formula; theory; remark; result
W₇₆Si₂₄ glass; r²SCAN; "a learned potential made the glass; this method failed its lab check"; total thermal conductivity (600 K) 9.54 W/(m K)
W₇₈Ca₂₂ glass; r²SCAN; "a learned potential made the glass; the alloy has partly unmixed; this method failed its lab check"; total thermal conductivity (600 K) 8.78 W/(m K)
Zr₇₅Ni₂₅ glass; r²SCAN; "a learned potential made the glass; this method failed its lab check"; total thermal conductivity (600 K) 10.2 W/(m K)
Zr₇₆Cu₂₄ glass; r²SCAN; "a learned potential made the glass; this method failed its lab check"; total thermal conductivity (600 K) 10.3 W/(m K)
amorphous W64Ta36; r²SCAN; "a learned potential made the glass; some cells are partly ordered; this method failed its lab check"; "total thermal conductivity (100 K) 2.24 W/(m K); total thermal conductivity (150 K) 3.17 W/(m K); total thermal conductivity (200 K) 4.05 W/(m K); total thermal conductivity (250 K) 4.92 W/(m K); total thermal conductivity (400 K) 7.53 W/(m K); total thermal conductivity (500 K) 9.30 W/(m K)"
W₆₂Si₃₈ glass; r²SCAN; "a learned potential made the glass; this method failed its lab check"; total thermal conductivity (600 K) 8.45 W/(m K)
W₇₅Hf₁₁Ni₈Si₆ glass; r²SCAN; "a learned potential made the glass; some cells are partly ordered; this method failed its lab check"; total thermal conductivity (600 K) 10.2 W/(m K)
amorphous W78Al22; r²SCAN; "a learned potential made the glass; some cells are partly ordered; this method failed its lab check"; "total thermal conductivity (100 K) 1.84 W/(m K); total thermal conductivity (150 K) 2.60 W/(m K); total thermal conductivity (200 K) 3.33 W/(m K); total thermal conductivity (250 K) 4.07 W/(m K); total thermal conductivity (400 K) 6.28 W/(m K); total thermal conductivity (500 K) 7.79 W/(m K)"